Simulation summary

## HfMoV2O8 (space group No. 21), m/n superlattice, m = 2, n = 2
DFT-PBEsol results
avg. distance from Hf to its 6 NNs: 2.051 Å

## CoCl2, sheet, two layers, turned 180°, Cl over a deeper Cl
rev-vdW-DF2 results
electron affinity (EA): 6.30 eV

## MoSTe (space group No. 186)
HSE06@PBE results
computed Eg: 0.73 eV

## NbS2 (niobium(IV) sulfide), 2D sheet, double layer, interlayer rotation 180°, S at the Nb top site
DFT (LDA) results
near-Fermi-level density of states (DOS, window half-width ≈ 0.2 eV): 0.588 states/eV per atom

## HfCl4 (hafnium(IV) chloride) (space group No. 13)
DFT-r2SCAN results
CBM effective mass: 2.55 m_e

## TaVNbCN2 (space group No. 38), m/n superlattice, m = 2, n = 2
DFT (LDA) results
near-Fermi-level density of states (DOS, window half-width ≈ 0.4 eV): 0.304 states/eV per atom

## NbO2F (niobium dioxide fluoride) (space group No. 123)
DFT-r2SCAN results
remark: doubtful: it includes the strain energy of another functional's geometry
formation energy per atom: -2.97 eV atom⁻¹

## PbHgTe2, 2D sheet, bilayer, 0° twist, Te at the hollow site
DFT-HSE06 results
remark: doubtful: the k-mesh, or the interpolation on it, may be too coarse
computed Eg: 0.65 eV